Simulation summary

Within linear response in PBEsol, ReRu (Pmma) is found to have an electron-phonon coupling strength of 0.49.

Within linear response in PBEsol, AlSiSr (P-6m2) is found to have an electron-phonon coupling strength of 0.75.